DFT results

We ran hybrid DFT (HSE06) on S on C's site next to vanadium (V, which isn't a vacancy) on Si's site in 4H-SiC (P63mc) (4H polytype, charge +2, spin 1/2, on the quasi-cubic site of C and the quasi-cubic site of Si, about Cs symmetry, nucleus: C with 3 Si at 1.86 to 1.87 Å and 1 V at 1.95 Å, 1.95 Å from the atom with the most spin, mean of 2 alike) and found that its principal ¹³C hyperfine value (smallest in size) is -7.56 MHz, its principal ¹³C hyperfine value (middle in size) is -16.7 MHz, its principal ¹³C hyperfine value (largest in size) is -17.6 MHz and its core-polarization part of the isotropic ¹³C hyperfine coupling is 0.61 MHz.